First-principles data

formula	case	functional	product-state length of the newly formed Si–Ge bond [Å]
germanium (100) surface, 2×1 dimer reconstruction, with one hydrogen atom on each dimer atom	reaction Ge-H* + SiCl4 → Ge-SiCl3* + HCl, 1.28 nm² cell	r2SCAN+rVV10	2.37